First-principles data

formula, symmetry, system, functional, remark, highest Γ-point phonon frequency [1/cm]
ordered GaTe0.5Se0.5, P-6m2, "uniaxial [1-100] strain of +1.6%, laterally clamped", PBE+D3(BJ), without LO-TO splitting, 290